| Compound | Case | Theory | Shortest Mo-Ir distance from the solute [Å] | Shortest Mo-Al distance from the solute [Å] | Bader charge of the Mo solute [e] | Hirshfeld magnetic moment of the Mo solute [μB] | Voronoi volume of the Mo solute [Å³] |
|---|---|---|---|---|---|---|---|
| Mo substituting for Al at the Σ3 (112)[1-10] symmetric tilt grain boundary in CsCl-type IrAl | most stable site, one solute atom per 0.88 nm² | r2SCAN meta-GGA | 2.52 | 2.87 | 1.03 | 0.00 | 14.4 |